Computed values

## Cl substituting for Co at the symmetric Σ3 [1-10] tilt grain boundary with (112) boundary plane in fluorite CoSi2, one solute atom per 1.04 nm²
RPBE results
remark: not checked against measurements
solute segregation energy to the energetically preferred site from a substitutional site in bulk CoSi2 (negative if bound): -0.56 eV

## monoclinic zirconium(IV) oxide, substitutional nitrogen impurity at the oxygen site next to hydrogen in an interstitial position (N_O–H_i), charge +1, spin 1/2, on the O site with 3 Zr at a mean 2.09 Å, about C1 symmetry, nucleus: Zr with 6 O at 2.05 to 2.23 Å and 1 N at 2.37 Å, 2.37 Å from the atom with the most spin
hybrid DFT (HSE06) results
remark: this charge is never the stable one; the isotropic part lacks core polarization
⁹¹Zr anisotropic hyperfine coupling constant b (A∥ = a + 2b): -4.30 MHz

## gaseous PH2(SMe), name: (methanethiolato)phosphine
B2GP-PLYP-D3(BJ)//ωB97X-D3(BJ) results
remark: not checked against measurements
vertical ionization energy: 9.18 eV
adiabatic ionization potential: 8.49 eV

## amorphous oxide of In and Ga in the atomic ratio 1:2, O atom (bonded to 1 In and 2 Ga; 2.55 Å from the defect) at interstitial H (charge -1; as H on metal; nearest metals Ga at 1.5 Å, In at 3.0 Å, In at 3.0 Å, Ga at 3.1 Å and Ga at 3.2 Å)
DFT (r2SCAN) results
remark: such values missed their lab check; a learned potential made the glass; usually not the lowest form at this charge
¹⁷O quadrupole coupling constant (C_Q): 5.09 MHz
ηQ: 0.44